compound, space group, case, functional, density of electronic states g(E) within roughly 0.2 eV on either side of the Fermi level [states/eV per atom]
Pt2Cu(0001) surface, No. 166, 13.2 Å film, HSE06 hybrid DFT, 0.595